DFT results

Q: What does DFT-r2SCAN give for BaZn2S3 in Pmmm?
A: The formation energy is -1.2 eV per atom.

Task: estimate the DFT-r2SCAN result for orthorhombic GeLaPd in Pnma, No. 62.
Answer: formation energy -1.0 eV per atom

Q: What does r2SCAN+rVV10 give for monoclinic I3NO4Y2Zr2 in P21/m, No. 11?
A: The formation energy is -2.8 eV per atom.

Task: estimate the DFT-r2SCAN result for BaAl2Ge in C2/m.
Answer: formation energy -0.4 eV per atom

Q: What does r2SCAN+rVV10 give for orthorhombic AsCaLi in Pnma, No. 62?
A: The formation energy is -1.2 eV per atom.

Q: What does r2SCAN+rVV10 give for tetragonal As2Be4S in I-4m2, No. 119?
A: The formation energy is -0.5 eV per atom.

Q: What does r2SCAN+U give for tetragonal AlO4V2 in P4122, No. 91?
A: The formation energy is -2.7 eV per atom.

Q: What does r2SCAN+rVV10 give for rhombohedral BBi in R-3m, No. 166?
A: The formation energy is 0.1 eV per atom.